DFT results

Crystal & Symmetry & System & Functional & Typical distance from B to the nearest B [Å] & Typical distance from B to the nearest Si [Å] & Typical distance from B to the nearest Co [Å] & Typical distance from Si to the nearest Si [Å] & Typical distance from Si to the nearest Co [Å] & Typical distance from Co to the nearest Co [Å] \\
\hline
CoSi & P2$_{1}$3, #198 & B randomly substituted for Si, 12% of Si sites or 6.2 defects per 100 total sites, initial magnetic moments parallel & DFT-PBEsol & 3.14 & 2.60 & 2.14 & 2.65 & 2.26 & 2.60 \\